Computed values

crystal  space group  method  result
SnMnO4  I-4m2  r2SCAN+U  rms displacement along one axis at 298 K (Mn) 0.061 Å; rms displacement along one axis at 298 K (Sn) 0.058 Å; rms displacement along one axis at 298 K (O) 0.086 Å
gamma-Sr2GeSe4  -  r2SCAN+rVV10  rms displacement along one axis at 298 K (Sr) 0.139 Å; rms displacement along one axis at 298 K (Ge) 0.103 Å; rms displacement along one axis at 298 K (Se) 0.118 Å